neutral O atom interacting with a neutral Ru atom in vacuum, head-on approach along the lowest potential curve found, at the stated c.m. energy by scalar-relativistic PBE0 (remark: not checked against measurements) -> distance of closest approach at 1000 eV 0.4427 angstrom, distance of closest approach at 3000 eV 0.2889 angstrom
the gas-phase dissociation SiO(OH)⁺ → Si(OH)⁺ + O by ωB97M-V//ωB97X-D3(BJ) (remark: not checked against measurements) -> dissociation energy (T = 0 K) 2.96 eV
amorphous Si₃N₄, surface groups: 4.3 NH₂/nm² + 4.3 NH/nm², reaction NH2* + benzotriazole → C6H4N3* + NH3, 1.16 nm² supercell by HSE06-D3(BJ)//r²SCAN+rVV10 (remark: r2SCAN+rVV10 missed its lab check on barriers; its edge-sharing tetrahedra may be unusually reactive; one patch of a glass that a learned potential made; the saddle may be that of another motion; the slab has a lower form) -> Ea from the adsorbed state 1.26 eV, apparent activation energy relative to the separated reactants 0.09 eV
monoclinic hafnium(IV) oxide, Mo_Hf defect by DD-RSH-CAM (remark: a charge may not be stable; a further charge may be stable) -> lower end of the stable charge-state range -4 e
alpha-Al2O3 [R-3c], Bi on Al's site by r²SCAN with HSE06 band edges -> ZPL (e⁻ capture at q = +1) 5.23 eV, relaxation energy E_rel (electron capture, initial charge +1) 1.15 eV, ⟨ħω⟩ (e⁻ capture, initial q = +1) 94 meV, HR factor S, lower limit (e⁻ capture, charge state +1) 12.2, classical electron capture barrier for charge state +1 3.64 eV, emission linewidth at 300 K for electron capture by the +1 charge state 0.79 eV
monoclinic P21/c HfO₂ co-doped with Sc (3.12%) and Nb (3.12%) on the cation sublattice, no applied stress, one SQS realization with cell contents Hf₃₀ScNbO₆₄ by r²SCAN+rVV10 -> average clamped static dielectric constant 17.7, lowest principal clamped static permittivity ε^S 14.4, intermediate principal static dielectric constant at constant strain 18.5, maximum principal static dielectric constant, strain-clamped 20.3
an isolated pair of neutral Nb and In atoms, lowest electronic state found, relative to the separate atoms by scalar-relativistic ωB97M-V (remark: not checked against measurements) -> two-body interaction energy at 1.4 Å separation 45.35 eV, two-body interaction energy at 1.5 Å separation 30.53 eV, two-body interaction energy at 1.6 Å separation 20.53 eV, two-body interaction energy at 1.8 Å separation 9.008 eV, two-body interaction energy at 2 Å separation 3.484 eV, two-body interaction energy at 2.2 Å separation 0.509 eV
homoepitaxial Cu adatom on Cu(110) under 3% biaxial tensile strain by transition-state theory on RPBE with r²SCAN+rVV10's prefactor (remark: not checked against measurements; the prefactor is assumed, and may be tenfold off) -> surface exchange rate per path for the adatom at 25 °C 4.4e+06 s⁻¹, surface exchange rate per path for the adatom at 100 °C 6.2e+07 s⁻¹, surface exchange rate per path for the adatom at 250 °C 1.3e+09 s⁻¹, surface exchange rate per path for the adatom at 400 °C 6.6e+09 s⁻¹
gaseous GaEtCl⁺, singlet, cation of: chloro(ethyl)gallium by ωB97X-D3(BJ) -> zero-point vibrational energy 1.828 eV
bare Pt(111), reaction RuCp2 → Ru(C5H5)* + C5H5* (dissociative adsorption), 1.07 nm² cell by r²SCAN+rVV10 (remark: not checked against measurements; its electronic state is in doubt) -> reaction energy from separated reactants to product -2.68 eV, reaction energy relative to the separated reactants, product at the best site found -2.80 eV
surface reaction C₂H₂(ads) + O(ads) → CHC(ads) + OH(ads) on Mo(110) by RPBE//rev-vdW-DF2 (remark: not checked against measurements) -> ΔrE for separately adsorbed species 1.12 eV
Al2Sc [Fd-3m], stoichiometric crystal by PBEsol + transition-state theory with r²SCAN vibrations (remark: the same calculation in r2SCAN missed its lab check on diffusion in compounds; a lower path may exist) -> Ea of the net-transport (non-tracer) diffusivity of Al at 300 °C 1.98 eV, log10 of the mass-transport (non-tracer) diffusion coefficient of Al in cm²/s at 100 °C -27.9, log10 of the mass-transport (non-tracer) diffusion coefficient of Al in cm²/s at 300 °C -18.6, log10 of the mass-transport (non-tracer) diffusion coefficient of Al in cm²/s at 400 °C -16.0
amorphous GaZnO_x (Ga/Zn = 2/1), O atom (bonded to 3 Ga and 1 Zn at 1.82 to 2.25 Å), undefected host, quenched structure no. 2 by LAK on r²SCAN geometries (remark: such values missed their lab check; a learned potential made the glass) -> C_Q(¹⁷O) -3.35 MHz
hydroxylated rutile-phase SnO₂(110) bearing 4.7 terminal and 4.7 bridging OH groups per nm², reaction (O)2Sn(NMe2)2* + H2O → (O)2Sn(NMe2)(OH)* + HNMe2 (co-reactant's ligand exchange; following O-H* + Sn(NMe2)4 → O-Sn(NMe2)3* + HNMe2 and then O-H* + O-Sn(NMe2)3* → (O)2Sn(NMe2)2* + HNMe2; the grafted Sn is bonded to two O of the surface), 1.29 nm² surface cell by HSE06-D3(BJ)//r²SCAN+rVV10 (remark: not checked against measurements; sensitive to the slab's thickness; the starting fragment isn't quite the equation's) -> precursor-state adsorption energy before reaction (negative = bound) -0.73 eV, reaction energy with both reactants and products at infinite separation -0.11 eV, reaction energy from separated reactants to separated products, best site found -0.07 eV, reaction energy from separated reactants to adsorbed products, before desorption -1.01 eV, E_des of the gaseous product 0.90 eV
dissociation step *CC(CF₃)O → *CF₃CO + *C on the (111) facet of Ir by r²SCAN+rVV10//rev-vdW-DF2 (remark: not checked against measurements) -> ΔrE for separately adsorbed species -0.22 eV
bare Si(100) in the p(2×2) buckled-dimer reconstruction, surface Si atom (bonded to 3 Si, and to O of the adsorbate; 0.3 Å below the adsorbate-free surface's top heavy atom) beside intact adsorbed AlMe2(OiPr), areal coverage of 0.85 per square nanometer by HSE06 ΔSCF on r²SCAN+rVV10 geometries (remark: its lab check passed, but had no case like this; at best metastable, as a reacted form is lower) -> Si 2p3/2 BE (vs. E_vac of the adsorbate-free surface, one-point calibration to experiment) 105.17 eV, Si 2p3/2 chemical shift referenced to the substrate's own Si 2p3/2 line 0.88 eV
adsorbate-free Ru (0001) facet, C atom (in C2H6N; bonded to 3 H and N; one of 2 alike) of the adsorbed product of the step Ti(NMe2)4 → Ti(NMe2)3* + NMe2*, areal coverage of 0.99 per square nanometer by r²SCAN+rVV10 (remark: the product may have lower forms) -> r(C-H) 1.10 angstrom, r(C-N) 1.46 angstrom, z coordinate relative to the highest non-hydrogen atom of the slab without adsorbate 2.7 angstrom
tetragonal (P42/nmc) HfO2 with La on 12.5% of the cation sites and compensating vacancies on 3.12% of the O sites, with the dopants clustered on neighbouring sites, fully relaxed Hf₂₈La₄O₆₂ supercell by LDA (remark: not checked against measurements; the tetragonal cell is distorted, and is tetragonal only on average) -> mean optical dielectric constant 5.08
Si–N bond cleavage by HF together with H₃O⁺ in the silicon nitride cluster model Si(NHSiH₃)₂(OH)-NHSiH₃ in aqueous solution, reactants plus 3 explicit H2O, preformed etchant complex conc. 1 M, associative mechanism by ωB97M-V/SMD//B3LYP-D4 (remark: this method missed its lab check; ωB97M-V's Si-N barriers are far below those from measured etch rates) -> ΔG‡(25 °C, largest rise from reactants or any earlier minimum) 28.3 kJ/mol, log₁₀(k_TST/s⁻¹) per bond (25 °C, [preassociated etchant] = 1 M) 7.8
hafnium(IV) silicate [I4₁/amd, tetragonal], Si_Hf defect, charge +1, spin 1/2, about C1 symmetry, nucleus: Hf with 8 O at 2.06 to 2.52 Å, 2.15 Å from the atom with the most spin by HSE06 (remark: a lower, rearranged state exists) -> integrated spin magnetization in the atom's Voronoi volume -0.010 electrons, net p-electron spin within the atom's projector augmented-wave sphere -0.001 electrons, integrated d spin density inside the atomic PAW sphere -0.010 electrons
carborundum [F4̄3m, cubic], C vacancy at the Si core of the Lomer edge dislocation, Burgers vector 1/2⟨110⟩, line along ⟨110⟩, glide plane (001), core structure: 5/7 ring, one defect per 12.3 Å of line by HSE06 on r²SCAN geometries (remark: the same calculation in r2SCAN missed its lab check in Si; the crystal between the cell's cores is strongly sheared) -> dislocation binding energy for a Fermi level 0.34 eV above the valence band maximum, positive if attractive 1.54 eV, dislocation binding energy for a Fermi level 2.18 eV above the valence band maximum, positive if attractive 2.27 eV
neutral Be atom interacting with a neutral Y atom in vacuum, lowest-lying state found, classical elastic scattering, repulsive part of the interaction, vs. relative kinetic energy by scalar-relativistic r²SCAN (remark: not checked against measurements) -> σMT(E = 100 eV) 2.35 Å², σMT(E = 300 eV) 1.22 Å², σMT(E = 1000 eV) 0.522 Å², σMT(E = 3000 eV) 0.204 Å²
nitrided SiO₂ on the (0001) and (000-1) faces of 4H-SiC, Si atom (bonded to 4 O at 1.59 to 1.65 Å; 1.7 Å into the amorphous SiO2 from the interface at the C face (000-1) of 4H-SiC) in a stack by r²SCAN ΔSCF on HSE06 geometries (remark: atoms' shifts narrowly missed their lab check; one small model of the interface; the frozen core made Si's shifts 12% too large in test molecules; includes this model's interface dipole) -> Si 2p core-level shift with respect to the mean binding energy in the 4H-SiC interior 2.51 eV
(011̄2) InF₃, reaction In(NMe2)* + F* + HNMe2(g) → In(NMe2)2* + HF(g) at a top In atom (originally bonded to 6 F), 1.17 nm² surface cell by RPBE//r²SCAN+rVV10 (remark: not checked against measurements) -> reaction energy of the ligand uptake step 1.59 eV